{"compound": "gaseous CH3CH2N(CH3)CH3", "system": "at 10 Pa with 100 Pa N2 as the bath gas", "method": "unimolecular rate theory on ωB97M(2)//PBE0-D3(BJ)", "remark": "the same calculation in ωB97M-V missed its lab check on main-group rates", "log10 of an upper bound on the summed rates of all one-step unimolecular decomposition channels in s⁻¹ at 100 °C": -24.9, "log10 of an upper bound on the summed rates of all one-step unimolecular decomposition channels in s⁻¹ at 200 °C": -16.1, "log10 of an upper bound on the summed rates of all one-step unimolecular decomposition channels in s⁻¹ at 300 °C": -9.8, "log10 of an upper bound on the summed rates of all one-step unimolecular decomposition channels in s⁻¹ at 400 °C": -5.4, "lower bound on the temperature at which the total one-step unimolecular decomposition rate reaches 0.01 s⁻¹ [°C]": 505}